crystal  space group  system  method  result
Co2GaAl  P4/mmm  +2% biaxial strain in the (110) plane  DFT (PBE)  average volume per atom 12.2 Å3/atom
Cs2AgSbBr6 double perovskite  #225  ε_biax = -1% in the (001) plane  PET-OMat-S (machine-learned potential)  average volume per atom 36.5 Å3/atom
Ta3SbO10  #25  ε_[001] = +1.2%, uniaxial  DFT (PBEsol)  electron effective mass 0.62 m0
ordered W0.5Mo0.5O3  #4  ε_[010] = -3%, uniaxial  PBE0@PBE  theoretical minimum direct band gap 3.685 eV